DFT results

CaGaN (P4/nmm) by PBEsol → heat of formation -0.80 eV/atom
Ga5P4Sb (I-4m2) by vdW-DF3-opt2 → heat of formation -0.30 eV/atom